Crystal & Space group & Method & Result \\
\hline
Ni5Ge & Cmmm & rev-vdW-DF2 & DOS near E_F (about ±0.2 eV) 1.286 states/eV per atom; near-E_F spin polarization -20.90 %; max. atomic spin moment m_s 0.139 Bohr magnetons \\
RbCd2BO3Cl2 & R32 & r2SCAN & average volume per atom 25.5 Å3/atom \\